First-principles data

Formula & Space group & Case & Functional & Result \\
\hline
La2 P1 Te1 & R3m, no. 160 & - & PBEsol & near-Fermi-level density of states (DOS, window half-width ≈ 0.2 eV) 0.639 states/eV per atom; average Fermi velocity 3.103 10⁵ m/s; VRH shear modulus G 35.00 GPa; Hill Young's modulus E$_{H}$ 89.55 GPa; elastic constant C$_{11}$ 99.34 GPa; elastic constant C$_{12}$ 44.31 GPa \\
As1 Ru5 Ta2 & Pbam, no. 55 & - & r2SCAN & formation energy -0.41 eV atom⁻¹ \\
As1 O3 Sb1 & P2$_{1}$/c, no. 14 & nanosheet, thickness of 2 layers & HSE06+D3 & VBM depth below vacuum 6.54 eV \\
In1 O4 Os1 & P2$_{1}$/c, no. 14 & - & PBEsol & near-Fermi-level density of states (DOS, window half-width ≈ 0.4 eV) 0.588 states/eV per atom; degree of spin polarisation around E$_{F}$ -4.26 %; maximum atom-resolved spin moment 0.325 μB \\